gas-phase dissociative ionization e⁻ + AlH(NEtMe) → AlH + NEtMe⁺ (rearranged) + 2 e⁻ by CCSD(T)//ωB97X-D3(BJ) (remark: not checked against measurements) → thermochemical threshold energy at 0 K 7.69 eV
gas-phase dissociative electron attachment e⁻ + AcOtBu → tBu + OAc⁻, parent molecule: tert-butyl acetate by ωB97M-V//ωB97X-D3(BJ) (remark: not checked against measurements) → thermochemical threshold energy at 0 K 0.57 eV
gas-phase dissociative ionization e⁻ + ZnEt(OEt) → ZnEt + OEt⁺ (rearranged) + 2 e⁻ by B2GP-PLYP-D3(BJ)//ωB97X-D3(BJ) (remark: not checked against measurements) → thermochemical threshold energy at 0 K 9.97 eV
electron-induced loss of a singly charged fluorine cation from gas-phase SnFBr leaving neutral SnBr and 2 free electrons by PBE0-D3(BJ)//ωB97X-D3(BJ) (remark: not checked against measurements) → thermochemical threshold energy at 0 K 22.34 eV
formation of the Co(CO)₃⁺/Br⁻ ion pair in electron collisions with free CoBr(CO)₃ molecules by ωB97M-V//ωB97X-D3(BJ) (remark: not checked against measurements; a ground state's spin is unsure) → thermochemical threshold energy at 0 K 6.67 eV
gas-phase dissociative ionization e⁻ + MoCpCl(CO)2 → MoCpCl(CO) + CO⁺ + 2 e⁻ by B2GP-PLYP-D3(BJ)//ωB97X-D3(BJ) (remark: not checked against measurements; a ground state's spin is unsure) → thermochemical threshold energy at 0 K 15.81 eV
gas-phase dissociative ionization e⁻ + InCl2(StBu) → InCl(StBu) + Cl⁺ + 2 e⁻ by ωB97M-V//ωB97X-D3(BJ) (remark: not checked against measurements) → thermochemical threshold energy at 0 K 16.84 eV
gas-phase negative ion formation via e⁻ + IO₂ → IO + O⁻ by CCSD(T)//ωB97X-D3(BJ) (remark: not checked against measurements) → thermochemical threshold energy at 0 K 1.13 eV
gas-phase dissociative electron attachment e⁻ + Hf(CH2tBu)Cl3 → Hf(CH2tBu)Cl2⁻ + Cl by r2SCAN-D4//ωB97X-D3(BJ) (remark: not checked against measurements) → thermochemical threshold energy at 0 K 4.52 eV
formation of the Al(SiH₃)⁺/H⁻ ion pair in electron collisions with free AlH(SiH₃) molecules by ωB97M-V//ωB97X-D3(BJ) (remark: not checked against measurements) → thermochemical threshold energy at 0 K 8.62 eV
gas-phase ion-pair formation e⁻ + Ir(acac)(C4H6) → Ir(acac)⁻ + 1,3-C4H6⁺ + e⁻, acac: acetylacetonato, ligand: butadiene by ωB97M-V//ωB97X-D3(BJ) (remark: not checked against measurements; a ground state's spin is unsure) → thermochemical threshold energy at 0 K 12.13 eV
formation of the WO⁺/S⁻ ion pair in electron collisions with free WOS molecules by r2SCAN-D4//ωB97X-D3(BJ) (remark: not checked against measurements; a ground state's spin is unsure) → thermochemical threshold energy at 0 K 10.86 eV
gas-phase ion-pair formation e⁻ + IrMeF → IrMe⁺ + F⁻ + e⁻ by PBE0-D3(BJ)//ωB97X-D3(BJ) (remark: not checked against measurements; a ground state's spin is unsure) → thermochemical threshold energy at 0 K 9.02 eV
the gas-phase ion-pair formation e⁻ + SiMe3(tBu) → SiMe2(tBu)⁺ + CH3⁻ + e⁻ by r2SCAN-D4//ωB97X-D3(BJ) (remark: not checked against measurements) → thermochemical threshold energy at 0 K 9.87 eV
gas-phase electron-impact dissociative ionization CdBr + e⁻ → Br⁺ + Cd + 2e⁻ by ωB97M-V//ωB97X-D3(BJ) (remark: not checked against measurements) → thermochemical threshold energy at 0 K 13.20 eV
electron-induced loss of a singly charged oxygen cation from gas-phase TaO₂ leaving neutral TaO and 2 free electrons by PBE0-D3(BJ)//ωB97X-D3(BJ) (remark: not checked against measurements) → thermochemical threshold energy at 0 K 20.63 eV
gas-phase ion-pair formation e⁻ + CuH(vtms) → Cu(vtms)⁺ (rearranged) + H⁻ + e⁻, vtms: vinyltrimethylsilane by PBE0-D3(BJ)//ωB97X-D3(BJ) (remark: not checked against measurements) → thermochemical threshold energy at 0 K 8.23 eV
gas-phase dissociative electron attachment e⁻ + ZnMe(NiPr2) → Zn(NiPr2)⁻ + CH3 by PBE0-D3(BJ)//ωB97X-D3(BJ) (remark: not checked against measurements) → thermochemical threshold energy at 0 K 1.96 eV
gas-phase dissociative ionization e⁻ + B(OMe)3 → B(OMe)2⁺ + OCH3 + 2 e⁻ by r2SCAN-D4//ωB97X-D3(BJ) (remark: not checked against measurements) → thermochemical threshold energy at 0 K 11.59 eV
the gas-phase dissociative electron attachment e⁻ + CHI3 → CHI2 + I⁻ by B2GP-PLYP-D3(BJ)//ωB97X-D3(BJ) (remark: not checked against measurements) → thermochemical threshold energy at 0 K -0.98 eV
fragmentation of gaseous C₂F₃I into CFI and CF₂⁻ upon electron capture, parent molecule: trifluoroiodoethylene by B2GP-PLYP-D3(BJ)//ωB97X-D3(BJ) (remark: not checked against measurements) → thermochemical threshold energy at 0 K 3.60 eV
gas-phase dissociative electron attachment e⁻ + SiMe3(NHtBu) → SiMe3 + NHtBu⁻ by PBE0-D3(BJ)//ωB97X-D3(BJ) (remark: not checked against measurements) → thermochemical threshold energy at 0 K 3.54 eV
gas-phase ion-pair formation e⁻ + MgH(NEtMe) → Mg(NEtMe)⁺ (rearranged) + H⁻ + e⁻ by PBE0-D3(BJ)//ωB97X-D3(BJ) (remark: not checked against measurements) → thermochemical threshold energy at 0 K 8.92 eV
gas-phase dissociative electron attachment e⁻ + ZnEt(NHMe) → ZnEt⁻ + NHMe by CCSD(T)//ωB97X-D3(BJ) (remark: not checked against measurements) → thermochemical threshold energy at 0 K 2.53 eV
electron-induced loss of a singly charged bromine cation from gas-phase SiFClBr₂ leaving neutral SiFClBr and 2 free electrons by ωB97M-V//ωB97X-D3(BJ) (remark: not checked against measurements) → thermochemical threshold energy at 0 K 15.68 eV
gas-phase dissociative ionization e⁻ + SnMe3(OH) → SnMe3⁺ + OH + 2 e⁻ by ωB97M-V//ωB97X-D3(BJ) (remark: not checked against measurements) → thermochemical threshold energy at 0 K 10.38 eV
ionizing electron collision that splits a free AlBr molecule to give Br + Al⁺ + 2e by r2SCAN-D4//ωB97X-D3(BJ) (remark: not checked against measurements) → thermochemical threshold energy at 0 K 10.65 eV
electron-impact cracking of AlO(OH) gas to Al(OH)⁺ + O + 2e⁻ by r2SCAN-D4//ωB97X-D3(BJ) (remark: not checked against measurements) → thermochemical threshold energy at 0 K 13.25 eV
electron-induced loss of a singly charged bromine cation from gas-phase HfBr₂ leaving neutral HfBr and 2 free electrons by r2SCAN-D4//ωB97X-D3(BJ) (remark: not checked against measurements; includes a large, rough spin-orbit shift) → thermochemical threshold energy at 0 K 16.59 eV
gas-phase dissociative ionization e⁻ + SnMe(OH) → SnMe + OH⁺ + 2 e⁻ by PBE0-D3(BJ)//ωB97X-D3(BJ) (remark: not checked against measurements) → thermochemical threshold energy at 0 K 16.77 eV
gas-phase dissociative ionization e⁻ + TeMeCl → TeMe + Cl⁺ + 2 e⁻ by B2GP-PLYP-D3(BJ)//ωB97X-D3(BJ) (remark: not checked against measurements) → thermochemical threshold energy at 0 K 15.44 eV
gas-phase dissociative ionization e⁻ + Ir(cod) → Ir + cod⁺ + 2 e⁻, cod: 1,5-cyclooctadiene by PBE0-D3(BJ)//ωB97X-D3(BJ) (remark: not checked against measurements; includes a large, rough spin-orbit shift) → thermochemical threshold energy at 0 K 11.64 eV